Computed values

Ba3ScBi2O9 in P-3m1, trigonal, neutral V_Ba (site 2 of 2), 30-atom cell, chemical potentials of the pure elements | PET-OMAD-S (machine-learned potential) | formation energy: 7.23 eV
CaH2O2 in P21/c, monoclinic, neutral V_O (4-fold site), 40-atom cell, chemical potentials of the pure elements | SevenNet-l3i5 (machine-learned potential) | formation energy: 4.06 eV
VMo5Ge2 in P-4m2, tetragonal, neutral Ge_Mo (next to 2 V), 32-atom cell, chemical potentials of the pure elements | DFT (PBEsol) | formation energy: 1.68 eV
Mg2CrCo3S8 in R-3m, rhombohedral, neutral V_Mg, 28-atom cell, chemical potentials of the pure elements | PET-OMat-S (machine-learned potential) (remark: not the ground state) | formation energy: 2.95 eV
Mg3La3AuIn2 in P31m, trigonal, neutral Mg_In, 27-atom cell, chemical potentials of the pure elements | r2SCAN+SOC | formation energy: 1.59 eV
LaAl2Si2 in P-3m1, trigonal, neutral V_Si, 45-atom cell, chemical potentials of the pure elements | MS-B86bl (remark: doubtful: it includes the strain energy of another functional's geometry) | formation energy: 2.10 eV
Nb2AsP in C2, neutral As vacancy (site 2 of 2), 36-atom cell, from the pure elements | rSCAN (remark: doubtful: it includes the strain energy of another functional's geometry) | formation energy: 3.83 eV
Sc5Co2As in Fmmm, orthorhombic, neutral V_Co, 32-atom cell, chemical potentials of the pure elements | DFT (r2SCAN) | formation energy: 0.80 eV
CsICl6 in R-3m, rhombohedral, neutral V_I, 32-atom cell, chemical potentials of the pure elements | r2SCAN+rVV10 (remark: doubtful: the cell's symmetry or starting geometry may have kept it from a lower structure) | formation energy: 5.41 eV
Ti5Pt5Ge3Si2 in Imm2, orthorhombic, neutral Pt_Si, 30-atom cell, chemical potentials of the pure elements | PET-OMat-S (machine-learned potential) | formation energy: 2.01 eV
KGa in Pnma, orthorhombic, neutral He_i, in the gallium-rich limit, using a cell of 32 atoms | hybrid DFT (HSE06) (remark: doubtful: it includes the strain energy of another functional's geometry) | formation energy: 0.31 eV
ScAuO3 in Cmmm, neutral Li interstitial, 30-atom cell, from the pure elements | BEEF-vdW (remark: doubtful: it includes the strain energy of another functional's geometry) | formation energy: -1.91 eV
Ga7PAs6 in R3m, neutral Ga vacancy (site 7 of 7), 42-atom cell, from the pure elements | hybrid DFT (HSE06) (remark: doubtful: it includes the strain energy of another functional's geometry) | formation energy: 4.25 eV
NbW4Mo5 in P4/mmm, tetragonal, neutral Mo_Nb, 40-atom cell, chemical potentials of the pure elements | r2SCAN+SOC (remark: doubtful: it includes the strain energy of another functional's geometry) | formation energy: 0.36 eV
Hf6C3N2O in P-1, neutral Hf vacancy (next to 3 C and 3 N), 36-atom cell, from the pure elements | DFT (r2SCAN) | formation energy: 4.25 eV
Ru2Cl5I in Amm2, neutral Cl vacancy (site 3 of 3), 32-atom cell, from the pure elements | hybrid DFT (HSE06) (remark: doubtful: it includes the strain energy of another functional's geometry) | formation energy: 1.97 eV